Computed values

When PtCu4 in C2/m, monoclinic is calculated with r2SCAN, the calculated E_gap is 0.00 eV.
We ran HSEsol on ScBa2O3F in P4/nmm, tetragonal and found that its calculated E_gap is 4.96 eV.
We ran LC-ωPBE on Sc3Ga2N5 in C2/m, monoclinic and found that its calculated E_gap is 6.79 eV.
We ran HISS on Pb3HfTi2O9 in P4mm and found that its calculated E_gap is 3.52 eV.